MACE-MPA-0+D3(BJ) (machine-learned potential) predicts that Y2AsPO6 (space group R3m) has an elastic modulus C44 of 19.89 GPa, a polycrystalline Poisson's ratio ν (Hill average) of 0.388, a v_L (polycrystal) of 5.296 km/s, a transverse sound velocity v_t of the polycrystalline aggregate of 2.262 km/s and a Debye characteristic temperature from elastic data of 294.4 K. rev-vdW-DF2 predicts that monoclinic NiN4H6O4 (space group C2/m) has a median photon energy of the optical transitions of 5.314 eV. PBEsol predicts that tetragonal Hf5Mn4Cu (space group P4/mmm) (+2.4% uniaxial deformation along [110]) (remark: doubtful) has an average DOS within approximately ±0.2 eV of the Fermi level of 1.049 states/eV per atom, a largest atomic spin magnetic moment of 0.919 μB and an elastic strain energy of 3.741 meV atom⁻¹. r²SCAN-L predicts that Mg3Y3AuSi2 (space group P-62m) has a cell volume per atom of 21 Å³ per atom. rSCAN gives tetragonal BaLa2PdO5 (space group P4/mbm) a reflectivity at 589 nm of 17.45 %, a n(589 nm) of 2.435, an extinction coefficient at 589 nm of 0.000, a n(193 nm) of 1.933 and an extinction coefficient at 193 nm of 1.030. r2SCAN predicts that In2S (space group P63/mmc) has a cell volume per atom of 26 Å³ per atom. r2SCAN predicts that hexagonal CaCu (space group P6_3/mmc) has a ΔE_f of -0.1 eV atom⁻¹. PBEsol gives Cu2InGa4 (space group C2/m) a cell volume per atom of 17 Å³ per atom.